Calculated properties

According to mBJ, neutral interstitial F in zinc blende boron nitride (simulation box of 54 atoms) has a total spin moment per cell of 1 μ_B and a largest on-site spin moment of 0.586 μ_B.
According to HSE12s, the (010) surface of AuZn5 [P21/m] (8.0 Å film) has a theoretical band gap of 0.00 eV.
According to GGA-PBEsol, a neutral V vacancy (next to 7 Mo and 7 V) in V3Mo2 [R-3m] (35-atom cell, Mo-rich) has an E_f of 3.27 eV.
At the LDA level, Al3NP2 [P3m1] shows a theoretical ε(lowest unoccupied) − ε(highest occupied) of 0.197 eV.
According to LDA, La4InGa2 [R-3m] has a density of states within about 0.2 eV of the Fermi energy of 1.047 states/eV per atom.
According to r2SCAN+rVV10, Ti replacing In (site 1 of 3) in In7Te10 [R32] (1-in-14 replacement) (remark: doubtful: the run may have ended in a false, metastable or unconverged electronic or spin state) has a theoretical largest Eg near the Fermi energy of 0.681 eV and a theoretical ε(lowest unoccupied) − ε(highest occupied) of 0.000 eV.
At the GGA-PBEsol level, neutral antisite Zr on the vanadium sublattice in HfZrV4 [F-43m] (simulation box of 24 atoms) shows a density of states within about 0.4 eV of the Fermi energy of 1.674 states/eV per atom.
According to rev-vdW-DF2, a neutral vacancy on the Ge sublattice (site 2 of 4) in RhPd3Ge4 [Pm] (vs. pure elements, 32 atoms/cell) (remark: doubtful: it includes the strain energy of another functional's geometry) has an E_f of 1.73 eV.
According to PET-MAD-S 1.6 (machine-learned potential), Rb2TeBrCl3I2 [Cm] has a ΔHf of -1.31 eV/atom.
According to GGA-PBEsol, Zr4N3 [I4/mmm] has a ΔHf of -1.69 eV/atom.
At the r2SCAN+D3(BJ)-ATM level, a neutral vacancy on the N sublattice (next to 2 Al and 2 In) in InAl4N5 [Imm2] (vs. pure elements, 50 atoms/cell) (remark: doubtful: it includes the strain energy of another functional's geometry) shows an E_f of 3.53 eV.
According to SevenNet-0 (machine-learned potential), Hf replacing Sm in SmRh3C [R-3m] (1-in-7 replacement) has a substitution energy of -0.47 eV.